Calculated properties

| formula | case | functional | remark | reaction enthalpy at 298 K [eV] |
|---|---|---|---|---|
| reaction Mo((CH3)3CN)2(N(CH3)2)2(g) → Mo(s) + 2 CH3C(CH2)CH3(g) + 2 CH3NCH2(g) + 2 H2(g) + N2(g) | - | ωB97M(2) with measured sublimation enthalpies | the same calculation in ωB97M-V missed its lab check | 2.60 |
| reaction Ru(acac)2(CO)2(g) → Ru(s) + 5/2 C2H4(g) + 6 CO(g) + CH4(g) | acac: acetylacetonate | ωB97M-V with measured sublimation enthalpies | this method missed its lab check | 4.90 |